C-type Y2O3, vacancy–Si defect pair (V(O)–Si(Y)), q = +3, point group C1
functional: HSE06 at r2SCAN's lattice
mean Si–O distance (defect Si to 4 O neighbours): 1.677 Å

HfO2 in Pca21, Al on Hf's site next to Si on Hf's site, charge -1, C1 symmetry
functional: HSE06 at r2SCAN's lattice
mean Si–O distance (defect Si to 4 O neighbours): 1.656 Å